We ran DFT (PBEsol) on Br$_{4}$RbTl (P2$_{1}$/c, monoclinic) and found that its average of the 4 shortest interatomic distances from the Tl site is 2.726 Å.